## Ba₂InSe₄ (P2₁/m)
r2SCAN+rVV10 results
mean atomic volume: 31.1 Å3/atom